DFT results

| compound | symmetry | system | method | result |
|---|---|---|---|---|
| Pt₂Cu₃ | C2/m | - | vdW-DF3-opt1 | density of states within about 0.4 eV of the Fermi level 0.613 states/eV per atom |
| Sc₄IrCu₂Zn | R3̄m | neutral Zn vacancy (VZn), 32-atom host supercell | LDA | density of states within about 0.4 eV of the Fermi level 0.761 states/eV per atom |
| Cu₂InSeS₂ | Cc | - | r2SCAN+D3(BJ)-ATM | density of states within about 0.4 eV of the Fermi level 0.465 states/eV per atom |
| Hf₄PtAu₇Al₄ | F4̄3m | distant dopant pair | LDA | density of states within about 0.4 eV of the Fermi level 0.309 states/eV per atom |
| 4Hc-TaSe₂ | - | C incorporated on the Se sublattice (CSe) (site 1 of 4), 1/24 substitution | BEEF-vdW | density of states within about 0.4 eV of the Fermi level 0.602 states/eV per atom |
| Mn₃Fe₆PdNi₂ | P4mm | - | r2SCAN+rVV10 | density of states within about 0.4 eV of the Fermi level 0.637 states/eV per atom; spin polarisation near the Fermi level -52.07 %; largest spin moment on one atom 3.664 μB |
| NbW3S2Se6 | Imm2 | Al substituting for W (next to 6 Se), 1 in 6 | optB88-vdW | density of states within about 0.4 eV of the Fermi level 0.536 states/eV per atom |
| Y₄Rh₃Au | P4/mmm | neutral Y vacancy (VY) (14-fold site), 32-atom host supercell | HSE06 | density of states within about 0.4 eV of the Fermi level 0.451 states/eV per atom |